First-principles data

| Compound | Space group | System | experimental value | Method | Remark | Result |
|---|---|---|---|---|---|---|
| intermetallic Ca₃Pt₂Au | P4/mmm, no. 123 | - | - | vdW-DF | - | N(E) within ~0.2 eV of EF 0.360 states/eV per atom |
| MgH₄O₂Br₂ | C2/m, no. 12 | - | - | r²SCAN | - | static dielectric constant 5.0 |
| ZnInGe | P4/nmm | - | - | GGA-PBEsol | doubtful: the k-mesh, or the interpolation on it, may be too coarse | lattice parameter a 4.072 Å; cell parameter along the c axis 7.200 Å |
| Mg₂Si₂AsP₃ | C2, no. 5 | - | - | GGA-PBEsol | - | formation energy from the elements -0.38 eV atom⁻¹ |
| gold silver tin antimonide (AuAg₂Sn₂Sb) | R3̄m, no. 166 | - | - | r²SCAN | - | N(E) within ~0.2 eV of EF 0.483 states/eV per atom; free-carrier plasma energy averaged over all directions 7.138 eV; ab-plane unscreened plasma frequency 7.957 eV; c-axis Drude plasma frequency 5.124 eV; ρ0λ averaged over transport directions 9.856 10⁻¹⁶ Ω m²; ρλ perpendicular to the c-axis 7.947 10⁻¹⁶ Ω m² |
| ZnTe | P6422 | -2.4% uniaxial strain along [1-100] | unstrained ZnTe (F-43m): density 5.51 g/cm³ (300 K) | r²SCAN | - | lattice parameter a 4.225 Å; cell parameter along the c axis 9.787 Å; crystal density 6.261 g/cm^3; mean nearest-neighbour (NN) spacing 2.675 Å; d_min(Zn–first shell) 2.672 Å; largest Zn–ligand distance in the first coordination shell 2.695 Å |
| Cd₄HgS₄Te | Imm2, no. 44 | +2% biaxial strain in (001), no Poisson relaxation | - | DD-r2SCANH+SOC | - | computed Eg 1.15 eV |
| intermetallic HfZr₂Cu | P4/mmm, no. 123 | - | - | r2SCAN+SOC | - | N(E) within ~0.2 eV of EF 0.739 states/eV per atom; average vF 2.784 10⁵ m/s |
| Tl₂PbI₃Cl | Cm, no. 8 | - | - | AM05 | - | mean atomic volume 44.6 A^3/atom |
| monoclinic LuOF | - | - | - | r²SCAN | - | crystal density 8.736 g/cm^3; mean nearest-neighbour (NN) spacing 2.200 Å; lattice parameter a 5.471 Å; unit-cell parameter b 5.394 Å; cell parameter along the c axis 5.490 Å; β (conventional cell) 99.87 degrees |
| Sr₂Li₂AsPO₈ | Amm2, no. 38 | - | - | HSE | - | computed Eg 5.64 eV |
| ThCr2Si2-type LaNi₂As₂ | - | (001) in-plane biaxial strain of -0.75% | - | r²SCAN | - | N(E) within ~0.2 eV of EF 0.528 states/eV per atom; elastic strain energy 0.238 meV atom⁻¹; ⟨σ∥⟩ (tension positive) -0.589 GPa |